First-principles data

## CO adsorbate on a bare m-HfO2(-111) slab, coverage 0.76 per nm², intact
r²SCAN+rVV10 results
Ead (negative values indicate attraction to the surface): -0.62 eV

## WF6 adsorbed on W(110), with half a layer of O in threefold hollows (2×1), coverage 0.88 per nm², intact
r²SCAN+rVV10 results
remark: not checked against measurements
Ead (negative values indicate attraction to the surface): -0.65 eV

## RhCl(CO)2 adsorbed on Rh(111) with an Si precoverage of 9.9 nm⁻², 1.01 nm² cell
RPBE//rev-vdW-DF2 results
remark: the same calculation in rev-vdW-DF2 missed its lab check on clean surfaces; a pose with a barely broken bond is lower; an adsorbed state may be short-lived; it may split as it lands
adsorption energy, with more negative values meaning stronger binding: -1.65 eV
change in adsorption energy relative to the clean surface (positive = weaker binding): 0.27 eV

## HF/a-SiO2 (2.1 OSiMe3 nm⁻², 2.1 OH nm⁻²), coverage 0.69 per nm², intact
ωB97M-V//r²SCAN+rVV10 results
remark: not checked against measurements; distant slab atoms move, so it may depend on the cell's size; one small patch, and a learned potential made the glass; the surface is metastable, as it has a lower form
Ead (negative values indicate attraction to the surface): -0.53 eV

## HCOOH adsorbed on the clean Si-Co-Si-terminated CoSi2(111) surface, coverage 0.91 per nm², intact
vdW-DF2 results
remark: not checked against measurements; at best metastable, as a reacted form is lower in r2SCAN+rVV10
Ead (negative values indicate attraction to the surface): -0.25 eV

## SiCl4 adsorbed on bare Ru(0001), coverage 0.99 per nm², intact
r²SCAN+rVV10 results
remark: this method missed its lab check; at best metastable, as a reacted form is lower in r2SCAN+rVV10
Ead (negative values indicate attraction to the surface): -0.81 eV

## MoO2F2 adsorbed on Mo(110) precovered with 10.7 H per nm², 1.12 nm² cell
RPBE//rev-vdW-DF2 results
remark: the same calculation in rev-vdW-DF2 missed its lab check on clean surfaces
adsorption energy, with more negative values meaning stronger binding: -1.92 eV

## H2S on β-Si3N4(10-10) with surface coverages of 4.5 NH2/nm² and 4.5 NH/nm², coverage 0.76 per nm², intact
ωB97M-V//r²SCAN+rVV10 results
remark: not checked against measurements
Ead (negative values indicate attraction to the surface): -0.38 eV